[r2SCAN+U] monoclinic BaMo₂(P₂O₇)₂ (space group #15): average volume of barium atoms by Bader partitioning = 24.7 Å^3, average volume of molybdenum atoms by Bader partitioning = 12.8 Å^3, average volume of phosphorus atoms by Bader partitioning = 2.8 Å^3, average volume of oxygen atoms by Bader partitioning = 15.5 Å^3
[r2SCAN+rVV10] trigonal BaSrPbBr₆ (space group #163): average volume of barium atoms by Bader partitioning = 29.1 Å^3, average volume of strontium atoms by Bader partitioning = 19.5 Å^3, average volume of lead atoms by Bader partitioning = 25.2 Å^3, average volume of bromine atoms by Bader partitioning = 44.9 Å^3